Computed values

| Compound | Space group | System | Functional | Remark | Result |
|---|---|---|---|---|---|
| In2Al2PSb3 | R3m | - | vdW-DF-C09 | - | calculated electronic band gap 0.00 eV |
| HfZrMoPt | P4mm | - | r2SCAN meta-GGA | - | density of states within about 0.2 eV of the Fermi energy 0.659 states/eV per atom; average Fermi velocity 4.099 10⁵ m/s; free-carrier plasma energy averaged over all directions 4.747 eV; in-plane Drude plasma frequency 4.966 eV; bare c-axis plasma frequency ω_p,c 4.277 eV; direction-averaged ρλ 12.25 10⁻¹⁶ Ω m² |
| Na2AcBiSe4 | P2/m | - | r²SCAN+SOC | doubtful | CBM effective mass 0.37 m_e |
| Li3EuBi2S6 | C2/m | - | HSE06 hybrid DFT | - | net magnetic moment μ 0.50 μB per atom |
| Cs2KRhCl6 | Fm-3m | - | DFT (PBEsol) | - | lowest Γ-point phonon frequency excluding acoustic modes (imaginary reported as negative) 21.23 1/cm; one-third of the trace of the high-frequency dielectric tensor 3.210; mean long-wavelength refractive index 1.792; optical birefringence (extraordinary minus ordinary) 0.000 |
| RbKS5 | Cm | at 4.5 GPa | r2SCAN meta-GGA | - | cell length a 8.009 angstrom; lattice constant b 8.470 angstrom; lattice constant c 6.110 angstrom; D_calc 2.809 g/cm^3; avg. NN distance r_NN 2.338 angstrom; shortest Rb–neighbor distance in the first coordination shell 3.142 angstrom |
| BaNiGe | P4/nmm | - | WC | - | density of states within about 0.2 eV of the Fermi energy 0.730 states/eV per atom |
| L12 TaRh3 | - | +2.4% uniaxial strain along [001], other dimensions held | DFT-LDA | without LO-TO splitting | highest-frequency Γ mode without LO–TO splitting 220 1/cm |